DFT results

[r2SCAN+rVV10] (101)-oriented defect chalcopyrite HgGa2Se4 surface (space group I-4): surface energy = 0.52 J/m²
[DFT-PBEsol] (10-10)-oriented Y3AlSi5 surface (space group P-62m): surface energy = 0.86 J/m²
[DFT-PBEsol] (001)-oriented Sc2Al5Si surface (space group P4/mmm): surface energy = 1.18 J/m²
[DFT (r2SCAN)] Nd4Zn12PbSnGe4 (space group Pmm2), (010) surface: surface energy = 0.76 J/m²
[DFT (r2SCAN)] (100)-oriented Na2ZnSn4Ge surface (space group Cc) (remark: may be polar): surface energy = 0.60 J/m²
[DFT (r2SCAN)] (20-21)-oriented Cu3Al surface (space group P63/mmc): surface energy = 1.62 J/m²
[r2SCAN+rVV10] TlNbI3Br3 (space group R3), (01-15) surface: surface energy = 0.15 J/m²
[r2SCAN+rVV10] CuTe3 (space group Im-3m), (111) surface (remark: perhaps lowered by a distortion): surface energy = 0.30 J/m²
[r2SCAN+rVV10] (012)-oriented Ga7AlSb4As4 surface (space group P2): surface energy = 0.77 J/m²
[DFT (r2SCAN)] (011)-oriented PrNdW2N6 surface (space group P21/m): surface energy = 0.83 J/m²
[DFT (r2SCAN)] (001)-oriented Si3As4O12 surface (space group P1): surface energy = 0.29 J/m²
[r2SCAN+rVV10] (103)-oriented defect chalcopyrite ZnGa2Te4 surface: surface energy = 0.53 J/m²
[r2SCAN+rVV10] (331)-oriented Cs2InSbCl6 surface (space group Fm-3m) (remark: perhaps lowered by a distortion): surface energy = 0.19 J/m²
[DFT (r2SCAN)] (111)-oriented Na7Ca2Pd surface (space group P4/nmm): surface energy = 0.34 J/m²
[DFT (r2SCAN)] (201)-oriented La3Ge6N11 surface (space group P4bm) (remark: may be polar): surface energy = 1.69 J/m²
[DFT (r2SCAN)] (121)-oriented Ag2InAlTe4 surface (space group I-4): surface energy = 0.39 J/m²